DFT results

With PBEsol, we obtain for Zn substituting for As in Ag3AsS4 (Pmn21) (1 in 4) a ΔE_sub of 0.53 eV.

Calculations on Pt substituting for Au in delta-AuSn (P63/mmc) (1 in 16) with r2SCAN yield a ΔE_sub of -0.86 eV.

With HSE06, we obtain for a Ga dopant on a Ru site in orthorhombic ruthenium diboride (site fraction 1/8) a ΔE_sub of 3.84 eV.

Calculations on a Pt dopant on an Ir site in YIrSn (Pnma) (site fraction 1/8) with PBEsol yield a ΔE_sub of -0.77 eV.

With PBEsol, we obtain for a Rh dopant on a Nb site in Nb₃S₄ (P6₃/m) (site fraction 1/12) a ΔE_sub of 2.39 eV.

With LDA, we obtain for a Sb dopant on a Te site in CaGeTe₂ (R-3m) (site fraction 1/14) (remark: doubtful: it includes the strain energy of another functional's geometry) a ΔE_sub of 1.52 eV.

Calculations on an O dopant on a C site in Ge₂Si₅C (Amm2) (site fraction 1/4) with HSE06 yield a ΔE_sub of -2.32 eV.

With r2SCAN, we obtain for a Ta dopant on a Zn site in LiNbO3-type zinc tin trioxide (R3c) (site fraction 1/8) a ΔE_sub of 0.09 eV.

With optB88-vdW, we obtain for a Ge dopant on a Sn site in ScPt₉Sn₂ (P4/mmm) (site fraction 1/4) (remark: doubtful: it includes the strain energy of another functional's geometry) a ΔE_sub of 0.16 eV.

Calculations on a Ta dopant on a Sn site in L12 Ni₃Sn (Pm-3m) (site fraction 1/8) with HSE06 yield a ΔE_sub of -0.87 eV.

With HSE06, we obtain for In substituting for Pb (site 2 of 2) in Pb6Se5 (C2/m) (1 in 18) (remark: doubtful: it includes the strain energy of another functional's geometry) a ΔE_sub of 0.13 eV.

Calculations on a Zn dopant on a Fe site in FeRh₂Pt₉ (P4/mmm) (site fraction 1/4) with r2SCAN yield a ΔE_sub of -0.35 eV.

Calculations on Cu substituting for Ni (next to 5 Co, 4 Ni and 3 Pd) in Co4Pd3Ni3 (Cm) (1 in 9) with r2SCAN+rVV10 (remark: doubtful: it includes the strain energy of another functional's geometry) yield a ΔE_sub of 0.12 eV.

Calculations on a Ge dopant on a B site in CsBC₄N₄ (C2/c) (site fraction 1/4) with LDA (remark: doubtful: it includes the strain energy of another functional's geometry) yield a ΔE_sub of 4.51 eV.

Calculations on a Cu dopant on a Si site in A15 trimolybdenum silicide (Pm-3n) (site fraction 1/8) with r2SCAN+rVV10 (remark: doubtful) yield a ΔE_sub of 1.45 eV.

With r2SCAN, we obtain for an In dopant on a Ga site (site 2 of 2) in Ga₄Al₃P₇ (Imm2) (site fraction 1/8) a ΔE_sub of 0.43 eV.

Calculations on a Cr dopant on a Co site in Heusler MnCo₂Si (site fraction 1/16) with PET-OMat-S (machine-learned potential) yield a ΔE_sub of 0.37 eV.

With SOGGA, we obtain for an As dopant on a Te site (site 3 of 3) in ordered Cd₀.₈Zn₀.₂Se₀.₄Te₀.₆ (C2) (site fraction 1/9) (remark: doubtful: it includes the strain energy of another functional's geometry) a ΔE_sub of 1.38 eV.

Calculations on a Ge dopant on an Al site (site 4 of 4) in InAl₂P₃ (P3m1) (site fraction 1/16) with r2SCAN yield a ΔE_sub of 2.12 eV.

Calculations on a Bi dopant on a Nb site (site 1 of 2) in HfNbN₂ (P-6m2) (site fraction 1/12) with HSE06 yield a ΔE_sub of 6.91 eV.

With r2SCAN+rVV10, we obtain for a Ga dopant on an Al site (next to 12 Al) in Cu₂Al₅ (R-3m) (site fraction 1/35) a ΔE_sub of 0.17 eV.

With PBEsol, we obtain for a Si dopant on a P site in CsGaP (Immm) (site fraction 1/10) a ΔE_sub of 1.59 eV.

Calculations on Y substituting for Sc (next to 2 Cu and 10 Ga) in Sc3Cu2Ga9 (C2/m) (1 in 6) with PBEsol yield a ΔE_sub of -0.30 eV.

Calculations on S substituting for As in K2Ca2PAs (P4mm) (1 in 4) with HSE06 (remark: doubtful: it includes the strain energy of another functional's geometry) yield a ΔE_sub of -0.35 eV.